Formula	Symmetry	System	Theory	Remark	Formation energy E_f [eV]
monoclinic ordered Ge0.1Si0.9	#8	neutral silicon-site vacancy (site 7 of 9), supercell size: 30 atoms, chemical potential limit: Si-rich	DFT-PBE	-	3.46
trigonal SnSi2	#156	neutral tin-site vacancy (site 2 of 2), supercell size: 24 atoms, chemical potential limit: Si-rich	DFT (r2SCAN)	doubtful: it includes the strain energy of another functional's geometry	4.29
tetragonal CSi3	#115	neutral carbon-site vacancy, supercell size: 32 atoms, chemical potential limit: C-rich	DFT-PBE	-	1.12
Mg4GeSiO8	P3m1	neutral Si-on-Mg antisite (site 1 of 2), 28-atom cell, from the pure elements	DFT-PBEsol	-	5.10
cubic ordered Sn0.25Si0.75C	#215	neutral tin-site vacancy, 64-site supercell, all Δμ = 0 relative to the elemental phases	DFT (LDA)	-	5.71
rhombohedral GaAlO3	#155	neutral oxygen-site vacancy (site 2 of 2), 40-site supercell, all Δμ = 0 relative to the elemental phases	MACE-MPA-0 (machine-learned potential)	-	6.72
Cd4S3Se	Pmm2	neutral Se vacancy, 32-atom cell, from the pure elements	AM05	doubtful: it includes the strain energy of another functional's geometry	2.78
spinel CdGa2O4	-	neutral gallium on the cadmium site, 28-site supercell, all Δμ = 0 relative to the elemental phases	DFT-PBE	doubtful: it includes the strain energy of another functional's geometry	-0.61